First-principles data

Q: What does DFT-r2SCAN give for the (11-20) face of CoAgAl2 [P-3m1, trigonal] (8.5 Å thick layer)?
A: The mean distance to the nearest neighbour is 2.453 Å, the distance between the film's outermost nuclei is 7.258 Å and the shortest distance between two atoms is 2.308 Å.

Task: estimate the PET-OMat-S (machine-learned potential) result for V2RhPd2 [I4/mmm, tetragonal].
Answer: volume 14 Å³/atom

Task: estimate the DFT-HSE06 result for a (100)-cut slab of Pd2Au2Bi (thickness ≈ 14 Å, indices referred to the ordered cell, Cu substituted for the outermost Au).
Answer: calculated band gap 0.0 eV

Task: estimate the DFT-PBEsol result for Sb substituting for Pb (site 3 of 8) in Pb8S5Se3 [P1] (1 in 16).
Answer: calculated gap between filled and empty levels 0.000 eV

Task: estimate the r²SCAN+rVV10 result for Na on the Sb site (Na_{Sb}) in SnSb2Te4 [R-3m, rhombohedral] (1 of 8 replaced).
Answer: substitution energy -1.2 eV

Q: What does vdW-DF-cx give for YIrSi [Pnma, orthorhombic]?
A: The density of states within about 0.4 eV of the Fermi level is 0.441 states/eV per atom.

Q: What does DFT-HSE06 give for SrNi4O8 [R-3m, rhombohedral]?
A: The largest spin moment on one atom is 1.723 μB.

Task: estimate the DFT (LDA) result for a neutral vacancy on the In sublattice (V_{In}) (next to 1 N) in In4NP3 [Pmm2, orthorhombic] (32-atom cell, chemical potentials of the pure elements) (remark: doubtful: it includes the strain energy of another functional's geometry).
Answer: formation energy 4.5 eV